Y2Rh2Zn [C2/c], (100) surface, 4.8 Å film by HSE06 hybrid DFT (remark: doubtful: it includes the strain energy of another functional's geometry) -> surface formation energy 1.26 J m-2
rhombohedral Co3Cu4 [R3m, #160], (11-20) surface plane, 6.2 Å thick by r2SCAN meta-GGA -> surface formation energy 2.12 J m-2
Ti3Zn2N [P4132], (001) surface, 10.1 Å film by HSE06 hybrid DFT (remark: doubtful: it includes the strain energy of another functional's geometry) -> surface formation energy 2.16 J m-2
tetragonal Ti2Ru3Ga [P4/mmm, #123], (101) surface plane, 11.5 Å thick by HSE06 hybrid DFT (remark: doubtful: it includes the strain energy of another functional's geometry) -> surface formation energy 2.99 J m-2
orthorhombic Ca2Cu2Ga [Immm, #71], (100) surface plane, 6.3 Å thick by r2SCAN meta-GGA -> surface formation energy 0.93 J m-2
orthorhombic NbRu2NiAl2 [Amm2, #38], (010) surface plane, 4.2 Å thick by vdW-DF3-opt1 (remark: doubtful: it includes the strain energy of another functional's geometry) -> surface formation energy 2.27 J m-2
monoclinic Mg2ZnTe3 [Cc, #9], (010) surface plane, 6.7 Å thick by HSE06 hybrid DFT -> surface formation energy 0.32 J m-2
monoclinic Cd2OS [Cm, #8], (010) surface plane, 9.7 Å thick by HISS (remark: doubtful: it includes the strain energy of another functional's geometry) -> surface formation energy 0.50 J m-2
tetragonal CaRhGa3 [I4mm, #107], (100) surface plane, 8.4 Å thick by optB88-vdW (remark: doubtful: it includes the strain energy of another functional's geometry) -> surface formation energy 0.97 J m-2
monoclinic LaRhGe [C2/m, #12], (001) surface plane, 20.7 Å thick by HSE06 hybrid DFT (remark: doubtful: it includes the strain energy of another functional's geometry) -> surface formation energy 0.84 J m-2
trigonal Ga2Al2NP3 [P3m1, #156], (11-20) surface plane, 9.2 Å thick by HSE06 hybrid DFT (remark: doubtful: it includes the strain energy of another functional's geometry) -> surface formation energy 0.36 J m-2
rhombohedral SrIrZn2 [R-3m, #166], (10-10) surface plane, 9.9 Å thick by DFT (PBEsol) -> surface formation energy 1.31 J m-2
ScZr5Zn4 [P4/mmm], (110) surface, 6.9 Å film by DFT (PBEsol) -> surface formation energy 1.70 J m-2
rhombohedral Mg5Bi [R32, #155], (10-10) surface plane, 6.4 Å thick by r2SCAN meta-GGA -> surface formation energy 0.57 J m-2
KGeVCl6 [P312], (11-20) surface, 13.0 Å film by DFT-LDA (remark: doubtful: it includes the strain energy of another functional's geometry) -> surface formation energy 0.27 J m-2
Sr2Sc2Bi2S [I4/mmm], (100) surface, 7.3 Å film by PET-MAD-S 1.6 (machine-learned potential) -> surface formation energy 0.75 J m-2